DFT results

Hf2NbTl (space group Cmcm, #63); DFT-r2SCAN; average surface energy γ_avg of the Wulff particle 1.68 J m-2; surface area fraction of the dominant form on the equilibrium crystal shape 31 %; flatness of the Wulff polyhedron 1.09; crystal elongation from the Wulff construction 1.12; ECS sphericity 0.94; formation energy at a particle size of 5 nm 0.272 eV per atom